{"compound": "CsCl-type GaCo", "method": "DFT (PBEsol)", "remark": "without LO-TO splitting", "top zone-centre optical mode [cm-1]": 246}
{"compound": "NaClF6", "space_group": "R-3, #148", "method": "DFT-LDA", "remark": "doubtful: it relaxed to a cell whose proportions differ from the given one's by over 8%", "hole eff. mass (directional harmonic avg.) [m_e]": 1.814, "shear modulus (VRH average) [GPa]": 14.49, "Young's modulus E in the Hill approximation [GPa]": 38.66, "C11 [GPa]": 51.28, "C12 [GPa]": 28.27, "C13 [GPa]": 28.42}
{"compound": "NaGeP", "space_group": "R3m, #160", "method": "MS1", "enthalpy of formation [eV per atom]": -0.33}
{"compound": "AlGaInBAs4", "space_group": "I-4, #82", "method": "HSE06 hybrid DFT", "computed band gap [eV]": 1.62}
{"compound": "AlCuTe2", "space_group": "R3m, #160", "system": "+4.5% uniaxial strain along [1-100], other dimensions held", "method": "HSE06 hybrid DFT", "lowest zone-center optical phonon frequency (negative if imaginary) [cm-1]": 43.46}
{"compound": "CaI2", "space_group": "P-62m, #189", "method": "PET-MAD-S 1.6 (machine-learned potential)", "atomic volume [Å3/atom]": 34.9}
{"compound": "GaAl3Sb3As", "space_group": "R3m", "method": "MACE-MPA-0 (machine-learned potential)", "enthalpy of formation [eV per atom]": -0.22}
{"compound": "GaRuBa2O6", "space_group": "Fm-3m, #225", "method": "HSE06 hybrid DFT", "remark": "not the ground state", "lowest zone-center optical phonon frequency (negative if imaginary) [cm-1]": 132.7}
{"compound": "MgSeO4", "space_group": "I-4", "system": "-0.75% biaxial strain in the (001) plane", "method": "SevenNet-l3i5+D3(BJ) (machine-learned potential)", "atomic volume [Å3/atom]": 18.1}
{"compound": "AlCd2AgTe4", "space_group": "I-42m, #121", "method": "r2SCAN meta-GGA", "atomic volume [Å3/atom]": 32.9}
{"compound": "Na3TeO3F3", "space_group": "R3, #146", "system": "at 3 GPa", "method": "HSE06 hybrid DFT", "remark": "doubtful: two programs disagree under PBEsol", "unit-cell edge length c [Å]": 14.15, "shortest F nearest-neighbour distance [Å]": 2.011, "longest F bond length in the first coordination shell [Å]": 2.011}
{"compound": "InScGaN3", "space_group": "Imm2, #44", "method": "mBEEF", "hole eff. mass (directional harmonic avg.) [m_e]": 0.482}
{"compound": "Cd5HgSe4Te2", "space_group": "P3m1", "system": "+4.5% uniaxial strain along [11-20]", "method": "M06-2X", "computed Eg^dir [eV]": 2.858}
{"compound": "SiN2", "space_group": "Pa-3, #205", "system": "+2% uniaxial strain along [111]", "method": "HSE06+BSE", "RI at 589 nm (incl. excitons)": 2.336}
{"compound": "Mo3Ti2Ta", "space_group": "P4/mmm, #123", "method": "TPSS", "electronic DOS in a window of about ±0.2 eV centered on the Fermi energy [states/eV per atom]": 1.530}
{"compound": "Al6As5Sb", "space_group": "P3m1, #156", "system": "+1.5% biaxial strain in the (0001) plane", "method": "r2SCAN meta-GGA", "energy difference ΔE with respect to the unstrained lattice [meV atom⁻¹]": 5.240, "mean in-plane stress σ∥ (positive = tensile) [GPa]": 2.297}
{"compound": "InCu", "space_group": "P63/mmc, #194", "system": "+1.5% uniaxial strain along [1-100]", "method": "DFT-LDA", "remark": "doubtful: the k-mesh, or the interpolation on it, may be too coarse; without LO-TO splitting", "top zone-centre optical mode [cm-1]": 264}
{"compound": "TaCsAs2", "space_group": "I-42d, #122", "method": "r2SCAN meta-GGA", "computed band gap [eV]": 0.27}
{"compound": "Pt3Ir6ZrHf2", "space_group": "C2/m, #12", "method": "HSEsol", "atomic volume [Å3/atom]": 15.1}
{"compound": "NbGdO4", "space_group": "P2/c, #13", "method": "r2SCAN meta-GGA", "remark": "without LO-TO splitting", "top zone-centre optical mode [cm-1]": 799}
{"compound": "WLuN3", "space_group": "R3c, #161", "method": "DFT-LDA", "direction-averaged optical dielectric constant": 12.42, "long-wavelength index of refraction (isotropic average)": 3.524}
{"compound": "ordered In0.6Ga0.4As", "space_group": "Imm2, #44", "method": "HSE06 hybrid DFT", "enthalpy of formation [eV per atom]": -0.39}
{"compound": "CoIrTiGe", "space_group": "I-4m2, #119", "system": "-1% uniaxial strain along [001]", "method": "r²SCAN+rVV10", "energy difference ΔE with respect to the unstrained lattice [meV atom⁻¹]": 1.102, "uniaxial tensile stress (negative in compression) [GPa]": -2.686}
{"compound": "RhCaO6Br", "space_group": "P312, #149", "system": "on the lattice of CaRhO6I", "method": "rMGGAC", "computed band gap [eV]": 0.84}